Computed values

Task: estimate the r2SCAN result for an O atom (bonded to 1 In and 2 Ga; 3.00 Å from the defect) at an O vacancy (charge 0; the missing O was bonded to 1 In and 3 Ga; nearest metals Ga at 1.6 Å, Ga at 1.7 Å, Ga at 2.3 Å, In at 2.7 Å and Ga at 3.2 Å) in a-In-Ga-O (cation ratio In:Ga = 1:2) (remark: not checked against measurements; a learned potential made the glass; with the core hole its sign may differ).
Answer: O 1s binding energy shift in the initial-state approximation, relative to the O mean in the pristine film -0.39 eV and initial-state ΔBE(O 1s) vs. the same atom without the defect -0.17 eV

Task: estimate the r2SCAN+rVV10 on rev-vdW-DF2 geometries result for an ordered monolayer of the aminosilane C11H19NSi (O-H* + R-SiMe2(NMe2) → O-SiMe2R* + HNMe2, R = benzyl) on α-quartz SiO2(0001) with 9.7 geminal silanols per nm² (3.25 molecules per nm², 2 per cell) (remark: this kind of calculation missed its lab check; such changes were mostly too negative).
Answer: ΔWF upon coating (vacuum-level offset, band bending not included) -1.08 eV

Q: What does r2SCAN with half a core hole give for an O atom (neighbours Ga at 2.09 Å (which has 5 O), In at 2.12 Å (5 O), In at 2.13 Å (6 O), In at 2.24 Å (6 O)) in amorphous mixed oxide of indium, gallium and zinc in the atomic proportions 3:2:1 (defect-free, melt-quenched sample 4, broadened by 1 eV, energy scale aligned to the experimental peak of ZnO) (remark: not checked against measurements; a learned potential made the glass)?
A: The O K-edge σ_abs at peak 1 of 2 is 1.29 Mb and the oxygen K-edge photoabsorption cross section at peak 2 of 2 is 1.18 Mb.

Task: estimate the rev-vdW-DF2 result for Sn_5/ML-WS2 (ML = monolayer) (minimum-energy configuration found, non-reacted with the surface) (remark: the same calculation in r2SCAN+rVV10 missed its lab check; the program warned about an electronic state).
Answer: per-atom atomisation energy of the adsorbed cluster into gas-phase atoms, leaving the clean slab 2.63 eV